According to rev-vdW-DF2//r2SCAN+rVV10, the removal of one surface atom as SiCl4(g) on mixed H/Cl-terminated Si(100)-(2×1), made from the one-H-per-dimer-atom surface by replacing 5.1 H per nm² with Cl (lateral cell area of 1.18 nm²) (remark: not checked against measurements; an upper bound) has an energy of removal at the most favourable site found, using surface ligands where any are needed of 5.47 eV.
According to r2SCAN+rVV10, EtNH2 adsorbed on bare Ru(0001) (intact molecule, surface coverage 0.99 nm^-2) has a net charge of the adsorbed species by Bader partitioning of 0.12 e and a work function shift upon adsorption of -1.10 eV.
At the transition-state theory on ωB97M-V//r2SCAN+rVV10 level, aniline adsorbed on α-cristobalite SiO2(101) with a surface NH2 density of 4.9 nm⁻² (lateral cell area: 1.63 nm²) (remark: not checked against measurements; the slab has a lower form; the surface is metastable, as it has a lower form) shows an Arrhenius desorption activation energy of the intact molecule at 250 °C of 0.64 eV, a log10 of the rate constant for non-dissociative desorption in s⁻¹ at 150 °C of 9.4, a log10 of the rate constant for non-dissociative desorption in s⁻¹ at 250 °C of 10.9, a log10 of the rate constant for non-dissociative desorption in s⁻¹ at 350 °C of 11.8 and a log10 of the rate constant for non-dissociative desorption in s⁻¹ at 450 °C of 12.5.
According to transition-state theory on HSE06-D3(BJ)//r2SCAN+rVV10, the reaction HfCp2Me2 → Hf(C5H5)2Me* + Me* (HfCp2Me2 = bis(cyclopentadienyl)dimethylhafnium) on amorphous MoO3 with 4.1 × 10¹⁴ OH/cm² (model of Mo native oxide) (in-plane cell area 1.46 nm², pressure of the gas 10 Pa) (remark: r2SCAN+rVV10 missed its lab check on sticking probabilities; an upper limit; from a constrained structure, not a true saddle; one patch of a glass that a learned potential made; with estimated vibrations) has a log10 k_fwd (k_fwd in s⁻¹, adsorbed reactant) at 250 °C of 2.3.
According to r2SCAN+rVV10, the reaction O-[C3H9Si]* + HfCl4 → O-HfCl3* + [C3H9Si]Cl at a full inhibitor layer of (dimethylamino)trimethylsilane (bound by SiMe3(NMe2) + H* → SiC3H9* + C2H7N; 3.4 per nm²) on amorphous InGaZnO4 with 6.9 OH/nm² (lateral cell area: 1.16 nm²) (remark: not checked against measurements; one patch of a glass that a learned potential made; the slab has a lower form) has an energy of the transition state with respect to the separated reactants of 1.49 eV, an activation barrier from the adsorbed state of 1.87 eV, a ΔE, separated reactants → adsorbed products of 1.41 eV and a ΔE_rxn (separated reactants → separated products) of -0.02 eV.
According to rev-vdW-DF2, the reaction Mo(CH2CHCH2)(Cp)* → Mo(Cp)* + CH2CHCH2* on Mo(111) (remark: this method puts whole depositions too far uphill) has a reaction energy with each species adsorbed separately of -0.53 eV.
According to rev-vdW-DF2//r2SCAN+rVV10, MoOF4 adsorbed on a full inhibitor layer of acetylacetone (enol) (bound by Hacac + NH2* → C5H7O2* + NH3; 3.4 per nm²) on amorphous Si3N4 with surface densities of 4.3 NH2 and 4.3 NH per nm² (lateral cell area: 1.16 nm²) (remark: not checked against measurements; one patch of a glass that a learned potential made; the slab has a lower form) has an E_ads of the molecule (negative = bound) of -1.12 eV.
According to RPBE + defect scattering theory, the nitrogen interstitial in NiAl [Pm-3m, #221] (remark: not checked against measurements) has a residual resistivity per atomic percent in the dilute limit of 12.8 μΩ cm per at.%.